Calculated properties

With DFT-r2SCAN, we obtain for hexagonal Zn$_{3}$Fe$_{2}$Ce [P6/mmm] (remark: doubtful) a volume of 16.3 Å³/atom. With AM05, we obtain for Sr2ZrPt3Sb4 [P-4m2] a volume of 23.8 Å³/atom. With PET-MAD-S 1.6 (machine-learned potential), we obtain for monoclinic TaNbAsBi [Cm] a volume of 20.0 Å³/atom. Calculations on trigonal BeCdPb$_{2}$S$_{4}$ [P3m1] with DFT-r2SCAN yield a volume of 26.2 Å³/atom. Calculations on tetragonal AlHg$_{4}$Hf$_{5}$ [P4/mmm] with DFT-PBEsol yield a volume of 19.8 Å³/atom. Calculations on rhombohedral double perovskite TaBiBa$_{2}$O$_{6}$ (2 GPa) with DFT-r2SCAN yield a volume of 15.6 Å³/atom. Calculations on cubic SnBeLi$_{2}$ [F-43m] with DFT (LDA) yield a volume of 13.9 Å³/atom. With PET-OMat-S (machine-learned potential), we obtain for tetragonal ZnCdS$_{2}$ [P-4m2] a volume of 23.0 Å³/atom.